## KSrNpCl6 in No. 163
r²SCAN+U results
mean atoms-in-molecules (AIM) basin volume for K: 22.7 Å^3
mean atoms-in-molecules (AIM) basin volume for Sr: 19.2 Å^3
mean atoms-in-molecules (AIM) basin volume for Np: 21.4 Å^3
mean atoms-in-molecules (AIM) basin volume for Cl: 38.5 Å^3

## BiTiSbO6 in No. 149
r2SCAN meta-GGA results
mean atoms-in-molecules (AIM) basin volume for Bi: 17.9 Å^3
mean atoms-in-molecules (AIM) basin volume for Ti: 6.8 Å^3
mean atoms-in-molecules (AIM) basin volume for Sb: 8.9 Å^3
mean atoms-in-molecules (AIM) basin volume for O: 14.0 Å^3

## Ni7Zn2Ga3 in No. 69
r2SCAN meta-GGA results
mean atoms-in-molecules (AIM) basin volume for Ni: 11.6 Å^3
mean atoms-in-molecules (AIM) basin volume for Zn: 10.9 Å^3
mean atoms-in-molecules (AIM) basin volume for Ga: 11.7 Å^3

## Ti4NbN5 in No. 12
r2SCAN meta-GGA results
mean atoms-in-molecules (AIM) basin volume for Ti: 7.7 Å^3
mean atoms-in-molecules (AIM) basin volume for Nb: 10.8 Å^3
mean atoms-in-molecules (AIM) basin volume for N: 11.1 Å^3

## YNi4Ga6 in P-6m2
r2SCAN meta-GGA results
mean atoms-in-molecules (AIM) basin volume for Y: 15.6 Å^3
mean atoms-in-molecules (AIM) basin volume for Ni: 14.1 Å^3
mean atoms-in-molecules (AIM) basin volume for Ga: 14.5 Å^3

## Ca2AuGa3 in No. 8
r2SCAN meta-GGA results
mean atoms-in-molecules (AIM) basin volume for Ca: 14.0 Å^3
mean atoms-in-molecules (AIM) basin volume for Au: 29.9 Å^3
mean atoms-in-molecules (AIM) basin volume for Ga: 23.0 Å^3

## C6H7ClN2O2 in No. 2
r²SCAN+rVV10 results
mean atoms-in-molecules (AIM) basin volume for C: 10.2 Å^3
mean atoms-in-molecules (AIM) basin volume for H: 4.3 Å^3
mean atoms-in-molecules (AIM) basin volume for O: 16.0 Å^3
mean atoms-in-molecules (AIM) basin volume for N: 9.8 Å^3
mean atoms-in-molecules (AIM) basin volume for Cl: 32.9 Å^3

## Rh2Zn3Sn2 in P63/mmc
r2SCAN meta-GGA results
mean atoms-in-molecules (AIM) basin volume for Rh: 19.7 Å^3
mean atoms-in-molecules (AIM) basin volume for Zn: 13.6 Å^3
mean atoms-in-molecules (AIM) basin volume for Sn: 20.9 Å^3

## Cs2AgLaBr6 in No. 225
r²SCAN+rVV10 results
mean atoms-in-molecules (AIM) basin volume for Cs: 42.4 Å^3
mean atoms-in-molecules (AIM) basin volume for Ag: 19.0 Å^3
mean atoms-in-molecules (AIM) basin volume for La: 21.0 Å^3
mean atoms-in-molecules (AIM) basin volume for Br: 40.8 Å^3

## cubic CsPbCl3
r²SCAN+rVV10 results
mean atoms-in-molecules (AIM) basin volume for Cs: 43.7 Å^3
mean atoms-in-molecules (AIM) basin volume for Pb: 22.7 Å^3
mean atoms-in-molecules (AIM) basin volume for Cl: 36.5 Å^3

## SrPd3In3 in P63/m
r2SCAN meta-GGA results
mean atoms-in-molecules (AIM) basin volume for Sr: 18.2 Å^3
mean atoms-in-molecules (AIM) basin volume for Pd: 23.1 Å^3
mean atoms-in-molecules (AIM) basin volume for In: 24.6 Å^3

## Ba2IrPd3Sb4 in No. 115
r2SCAN meta-GGA results
mean atoms-in-molecules (AIM) basin volume for Ba: 25.6 Å^3
mean atoms-in-molecules (AIM) basin volume for Ir: 25.2 Å^3
mean atoms-in-molecules (AIM) basin volume for Pd: 22.0 Å^3
mean atoms-in-molecules (AIM) basin volume for Sb: 25.1 Å^3

## La6Ge3TeS2 in No. 12
r²SCAN+rVV10 results
mean atoms-in-molecules (AIM) basin volume for La: 23.8 Å^3
mean atoms-in-molecules (AIM) basin volume for Ge: 36.4 Å^3
mean atoms-in-molecules (AIM) basin volume for Te: 40.4 Å^3
mean atoms-in-molecules (AIM) basin volume for S: 32.0 Å^3

## La3CuAu in No. 63
r2SCAN meta-GGA results
mean atoms-in-molecules (AIM) basin volume for La: 27.7 Å^3
mean atoms-in-molecules (AIM) basin volume for Cu: 26.0 Å^3
mean atoms-in-molecules (AIM) basin volume for Au: 32.7 Å^3

## Bi2CdNpO8 in No. 65
r2SCAN meta-GGA results
mean atoms-in-molecules (AIM) basin volume for Bi: 15.6 Å^3
mean atoms-in-molecules (AIM) basin volume for Cd: 15.2 Å^3
mean atoms-in-molecules (AIM) basin volume for Np: 14.2 Å^3
mean atoms-in-molecules (AIM) basin volume for O: 14.7 Å^3

## Zr2Ti4N3S3 in No. 15
r2SCAN meta-GGA results
mean atoms-in-molecules (AIM) basin volume for Zr: 12.1 Å^3
mean atoms-in-molecules (AIM) basin volume for Ti: 9.2 Å^3
mean atoms-in-molecules (AIM) basin volume for N: 12.3 Å^3
mean atoms-in-molecules (AIM) basin volume for S: 20.0 Å^3

## NaIn2MoF8 in No. 12
r²SCAN+U results
mean atoms-in-molecules (AIM) basin volume for Na: 8.5 Å^3
mean atoms-in-molecules (AIM) basin volume for In: 17.7 Å^3
mean atoms-in-molecules (AIM) basin volume for Mo: 13.3 Å^3
mean atoms-in-molecules (AIM) basin volume for F: 16.2 Å^3

## C15 EuPd2
r2SCAN meta-GGA results
mean atoms-in-molecules (AIM) basin volume for Eu: 18.8 Å^3
mean atoms-in-molecules (AIM) basin volume for Pd: 19.8 Å^3

## RhF3 in No. 62
r2SCAN meta-GGA results
mean atoms-in-molecules (AIM) basin volume for Rh: 11.8 Å^3
mean atoms-in-molecules (AIM) basin volume for F: 12.2 Å^3

## Ti3Fe20B6 in No. 225
r2SCAN meta-GGA results
mean atoms-in-molecules (AIM) basin volume for Ti: 9.7 Å^3
mean atoms-in-molecules (AIM) basin volume for Fe: 11.3 Å^3
mean atoms-in-molecules (AIM) basin volume for B: 9.0 Å^3

## MgZrPd2Ga2 in No. 164
r2SCAN meta-GGA results
mean atoms-in-molecules (AIM) basin volume for Mg: 5.8 Å^3
mean atoms-in-molecules (AIM) basin volume for Zr: 14.7 Å^3
mean atoms-in-molecules (AIM) basin volume for Pd: 22.9 Å^3
mean atoms-in-molecules (AIM) basin volume for Ga: 17.4 Å^3

## ScZr4N in No. 15
r2SCAN meta-GGA results
mean atoms-in-molecules (AIM) basin volume for Sc: 14.9 Å^3
mean atoms-in-molecules (AIM) basin volume for Zr: 23.7 Å^3
mean atoms-in-molecules (AIM) basin volume for N: 12.1 Å^3

## Cd3ZnTe4 in No. 215
r²SCAN+rVV10 results
mean atoms-in-molecules (AIM) basin volume for Cd: 24.4 Å^3
mean atoms-in-molecules (AIM) basin volume for Zn: 17.3 Å^3
mean atoms-in-molecules (AIM) basin volume for Te: 43.1 Å^3

## PdAg3Au2 in No. 191
r2SCAN meta-GGA results
mean atoms-in-molecules (AIM) basin volume for Pd: 16.5 Å^3
mean atoms-in-molecules (AIM) basin volume for Ag: 16.0 Å^3
mean atoms-in-molecules (AIM) basin volume for Au: 19.3 Å^3

## C10H8Cl2N2OPb in No. 5
r²SCAN+rVV10 results
mean atoms-in-molecules (AIM) basin volume for N: 12.5 Å^3
mean atoms-in-molecules (AIM) basin volume for H: 6.0 Å^3
mean atoms-in-molecules (AIM) basin volume for Pb: 23.5 Å^3
mean atoms-in-molecules (AIM) basin volume for C: 10.6 Å^3
mean atoms-in-molecules (AIM) basin volume for O: 16.5 Å^3
mean atoms-in-molecules (AIM) basin volume for Cl: 34.0 Å^3

## Ba6Tl5 in No. 71
r2SCAN meta-GGA results
mean atoms-in-molecules (AIM) basin volume for Ba: 34.5 Å^3
mean atoms-in-molecules (AIM) basin volume for Tl: 51.5 Å^3

## BaBi2SnS6 in R3
r²SCAN+rVV10 results
mean atoms-in-molecules (AIM) basin volume for Ba: 27.9 Å^3
mean atoms-in-molecules (AIM) basin volume for Bi: 22.8 Å^3
mean atoms-in-molecules (AIM) basin volume for Sn: 15.3 Å^3
mean atoms-in-molecules (AIM) basin volume for S: 30.6 Å^3

## C11H16ClNO2 in No. 2
r²SCAN+rVV10 results
mean atoms-in-molecules (AIM) basin volume for C: 9.0 Å^3
mean atoms-in-molecules (AIM) basin volume for H: 5.8 Å^3
mean atoms-in-molecules (AIM) basin volume for O: 16.6 Å^3
mean atoms-in-molecules (AIM) basin volume for N: 10.8 Å^3
mean atoms-in-molecules (AIM) basin volume for Cl: 34.2 Å^3

## C14H12CdN4O2S2 in No. 2
r²SCAN+rVV10 results
mean atoms-in-molecules (AIM) basin volume for Cd: 16.0 Å^3
mean atoms-in-molecules (AIM) basin volume for C: 10.1 Å^3
mean atoms-in-molecules (AIM) basin volume for O: 14.0 Å^3
mean atoms-in-molecules (AIM) basin volume for N: 17.0 Å^3
mean atoms-in-molecules (AIM) basin volume for H: 6.1 Å^3
mean atoms-in-molecules (AIM) basin volume for S: 31.1 Å^3

## SrTeO3 in No. 62
r2SCAN meta-GGA results
mean atoms-in-molecules (AIM) basin volume for Sr: 17.3 Å^3
mean atoms-in-molecules (AIM) basin volume for Te: 19.1 Å^3
mean atoms-in-molecules (AIM) basin volume for O: 16.7 Å^3

## Ca5In2Ga2 in No. 64
r2SCAN meta-GGA results
mean atoms-in-molecules (AIM) basin volume for Ca: 16.6 Å^3
mean atoms-in-molecules (AIM) basin volume for In: 50.9 Å^3
mean atoms-in-molecules (AIM) basin volume for Ga: 39.8 Å^3

## KSrUCl6 in P-31c
r²SCAN+U results
mean atoms-in-molecules (AIM) basin volume for K: 22.9 Å^3
mean atoms-in-molecules (AIM) basin volume for Sr: 19.1 Å^3
mean atoms-in-molecules (AIM) basin volume for U: 21.9 Å^3
mean atoms-in-molecules (AIM) basin volume for Cl: 38.7 Å^3